Computed values

Within harmonic transition-state theory on RPBE//rev-vdW-DF2, the elementary step Mo(OH)Cl4* → MoOCl4* + H* on Si-terminated MoSi2(10-11) (hexagonal phase) (remark: the surface itself rearranges) is found to have a log10 of the forward rate constant in s⁻¹ (200 °C) of 5.5, a log10 of the forward rate constant in s⁻¹ (300 °C) of 6.8, a log10 of the forward rate constant in s⁻¹ (400 °C) of 7.8 and a log10 of the backward rate constant in s⁻¹ (300 °C, per site at unit coverages) of 2.0.
the bond scission of adsorbed CHNH that gives CNH* and H* on rhodium (111) was studied in harmonic transition-state theory on rev-vdW-DF2 (remark: this method missed its lab check on barriers), where its log10 of the forward rate constant in s⁻¹ (200 °C) equals 6.5, its log10 of the forward rate constant in s⁻¹ (300 °C) equals 7.7, its log10 of the forward rate constant in s⁻¹ (400 °C) equals 8.6 and its log10 of the backward rate constant in s⁻¹ (300 °C, per site at unit coverages) equals 4.9.
the reaction MeCpH* → (MeCp)* + H* on Ru(0001) (MeCpH: 1-methylcyclopentadiene) was studied in harmonic transition-state theory on r2SCAN+rVV10//rev-vdW-DF2 (remark: the same calculation in rev-vdW-DF2 missed its lab check on barriers), where its log10 of the forward rate constant in s⁻¹ (200 °C) equals 11.5, its log10 of the forward rate constant in s⁻¹ (300 °C) equals 11.9, its log10 of the forward rate constant in s⁻¹ (400 °C) equals 12.1, its log10 of the backward rate constant in s⁻¹ (300 °C, per site at unit coverages) equals 4.0 and its log10 of the reaction probability per collision from the gas (300 °C) equals 0.0.
the reaction Al(C2H5)2(Cp)* → Al(C2H5)(Cp)* + C2H5* on Al-terminated RuAl(100) was studied in harmonic transition-state theory on optB88-vdW//rev-vdW-DF2 (remark: the same calculation in rev-vdW-DF2 missed its lab check on barriers), where its log10 of the forward rate constant in s⁻¹ (200 °C) equals 4.3, its log10 of the forward rate constant in s⁻¹ (300 °C) equals 5.8, its log10 of the forward rate constant in s⁻¹ (400 °C) equals 6.9, its log10 of the backward rate constant in s⁻¹ (300 °C, per site at unit coverages) equals 6.1 and its log10 of the reaction probability per collision from the gas (300 °C) equals 0.0.
the reaction BHOC(CH3)(CHC(CH3)(O))* → BOC(CH3)(CHC(CH3)(O))* + H* on Mo(110) was studied in harmonic transition-state theory on r2SCAN+rVV10//rev-vdW-DF2 (remark: the same calculation in rev-vdW-DF2 missed its lab check on barriers), where its log10 of the forward rate constant in s⁻¹ (200 °C) equals 11.2, its log10 of the forward rate constant in s⁻¹ (300 °C) equals 11.6, its log10 of the forward rate constant in s⁻¹ (400 °C) equals 11.9 and its log10 of the backward rate constant in s⁻¹ (300 °C, per site at unit coverages) equals 11.0.
Within harmonic transition-state theory on rev-vdW-DF2, the Ta(NH)F5*-to-Ta(HF)NF4* step on an ε-TaN(10-11) slab terminated by N atoms (remark: this method missed its lab check on barriers; a lower path, on which other bonds change too, may exist; the barrier may be far too high, as the path may not begin at the reactant's lowest pose; only an estimate, as no saddle converged) is found to have a log10 of the forward rate constant in s⁻¹ (200 °C) of -7.6, a log10 of the forward rate constant in s⁻¹ (300 °C) of -3.8, a log10 of the forward rate constant in s⁻¹ (400 °C) of -1.2 and a log10 of the backward rate constant in s⁻¹ (300 °C) of 8.8.
cyclo[C(CHCH3)CHCHCHCH]* + O* → cyclo[C(CHCH2)CHCHCHCH]* + OH* on Ir(111) was studied in harmonic transition-state theory on optB88-vdW//rev-vdW-DF2 (remark: the same calculation in rev-vdW-DF2 missed its lab check on barriers; a lower path, on which other bonds change too, may exist), where its log10 of the forward rate constant in s⁻¹ (200 °C, per site at unit coverages) equals -2.4, its log10 of the forward rate constant in s⁻¹ (300 °C, per site at unit coverages) equals 0.4, its log10 of the forward rate constant in s⁻¹ (400 °C, per site at unit coverages) equals 2.3 and its log10 of the backward rate constant in s⁻¹ (300 °C, per site at unit coverages) equals 2.4.
Within harmonic transition-state theory on RPBE//rev-vdW-DF2, the formation of Mo(HF)(NH)F5* from Mo(NH2)F6* on the Mo/N-terminated (001) surface of β-Mo2N (remark: only an estimate, as no saddle converged) is found to have a log10 of the forward rate constant in s⁻¹ (200 °C) of 1.1, a log10 of the forward rate constant in s⁻¹ (300 °C) of 3.1 and a log10 of the forward rate constant in s⁻¹ (400 °C) of 4.6.
the reaction CN* → C* + N* on Si-terminated Mo3Si(110) was studied in harmonic transition-state theory on optB88-vdW//rev-vdW-DF2 (remark: the same calculation in rev-vdW-DF2 missed its lab check on barriers; the barrier may be too low, as DFT didn't follow the whole path), where its log10 of the forward rate constant in s⁻¹ (200 °C) equals 1.6, its log10 of the forward rate constant in s⁻¹ (300 °C) equals 3.5, its log10 of the forward rate constant in s⁻¹ (400 °C) equals 4.9 and its log10 of the backward rate constant in s⁻¹ (300 °C, per site at unit coverages) equals 6.6.
Within harmonic transition-state theory on optB88-vdW//rev-vdW-DF2, the decomposition of adsorbed SiH2Cl2 to adsorbed SiHCl2 and adsorbed H on silicon-terminated C54 TiSi2(111) with 10.3 preadsorbed chlorine atoms per square nanometer (slab area 1.36 × 10⁻¹⁴ cm² per cell) (remark: the same calculation in rev-vdW-DF2 missed its lab check on clean surfaces' barriers; the surface itself rearranges; the layer rearranges into a lower form than its reference; an adsorbed state may be short-lived; the layer has a lower arrangement that the search missed; counts from the reactant's rearranged layer; the top may be too high, as its layer is in a higher form than the reactant's; may include a further rebuilding of the surface) is found to have a log10 of the forward rate constant in s⁻¹ (200 °C) of -4.2, a log10 of the forward rate constant in s⁻¹ (300 °C) of -1.4 and a log10 of the forward rate constant in s⁻¹ (400 °C) of 0.6.
Within harmonic transition-state theory on r2SCAN+rVV10//rev-vdW-DF2, decomposition of adsorbed Al(CH3)3 to adsorbed Al(CH3)2 and adsorbed CH3 on Al/Rh-terminated RhAl(110) (remark: the same calculation in rev-vdW-DF2 missed its lab check on barriers) is found to have a log10 of the forward rate constant in s⁻¹ (200 °C) of 13.0, a log10 of the forward rate constant in s⁻¹ (300 °C) of 13.1, a log10 of the forward rate constant in s⁻¹ (400 °C) of 13.1, a log10 of the backward rate constant in s⁻¹ (300 °C, per site at unit coverages) of 10.5 and a log10 of the reaction probability per collision from the gas (300 °C) of 0.0.
Within harmonic transition-state theory on optB88-vdW//rev-vdW-DF2, the reaction Pt(MeCp)(CH3)2* → Pt(MeCp)(CH3)* + CH3* on Si-terminated PtSi(011) (axes b < a < c) (remark: the same calculation in rev-vdW-DF2 missed its lab check on barriers; the barrier may be far too high, as the path may not begin at the reactant's lowest pose) is found to have a log10 of the forward rate constant in s⁻¹ (200 °C) of 4.7, a log10 of the forward rate constant in s⁻¹ (300 °C) of 6.2, a log10 of the forward rate constant in s⁻¹ (400 °C) of 7.3 and a log10 of the backward rate constant in s⁻¹ (300 °C, per site at unit coverages) of -4.6.
cleavage of hydrogen from surface-bound CH3C(C)CH3, with CH3C(C)CH2 and H both staying adsorbed, on Mo5Si3(110) terminated by silicon was studied in harmonic transition-state theory on optB88-vdW//rev-vdW-DF2 (remark: the same calculation in rev-vdW-DF2 missed its lab check on barriers), where its log10 of the forward rate constant in s⁻¹ (200 °C) equals 3.7, its log10 of the forward rate constant in s⁻¹ (300 °C) equals 5.4, its log10 of the forward rate constant in s⁻¹ (400 °C) equals 6.6 and its log10 of the backward rate constant in s⁻¹ (300 °C, per site at unit coverages) equals 4.9.
Within harmonic transition-state theory on r2SCAN+rVV10//rev-vdW-DF2, the reaction Al(CH3)I* → Al(CH3)* + I* on Al-terminated θ-CuAl2(001) (remark: the same calculation in rev-vdW-DF2 missed its lab check on barriers) is found to have a log10 of the forward rate constant in s⁻¹ (200 °C) of 8.4, a log10 of the forward rate constant in s⁻¹ (300 °C) of 9.2, a log10 of the forward rate constant in s⁻¹ (400 °C) of 9.7 and a log10 of the backward rate constant in s⁻¹ (300 °C, per site at unit coverages) of 8.6.
the reaction CpH* → (Cp)* + H* on Ni/Si-terminated NiSi(010) (axes b < a < c) was studied in harmonic transition-state theory on r2SCAN+rVV10//rev-vdW-DF2 (remark: the same calculation in rev-vdW-DF2 missed its lab check on barriers), where its log10 of the forward rate constant in s⁻¹ (200 °C) equals 4.6, its log10 of the forward rate constant in s⁻¹ (300 °C) equals 6.2, its log10 of the forward rate constant in s⁻¹ (400 °C) equals 7.3, its log10 of the backward rate constant in s⁻¹ (300 °C, per site at unit coverages) equals 4.8 and its log10 of the reaction probability per collision from the gas (300 °C) equals 0.0.
bond scission in CNH2* to give NH2* and C* on the RhSi(011) slab terminated by Si atoms (structure type MnP, bulk cell with b < a < c) was studied in harmonic transition-state theory on optB88-vdW//rev-vdW-DF2 (remark: the same calculation in rev-vdW-DF2 missed its lab check on barriers), where its log10 of the forward rate constant in s⁻¹ (200 °C) equals -1.2, its log10 of the forward rate constant in s⁻¹ (300 °C) equals 1.3, its log10 of the forward rate constant in s⁻¹ (400 °C) equals 3.0 and its log10 of the backward rate constant in s⁻¹ (300 °C, per site at unit coverages) equals -0.1.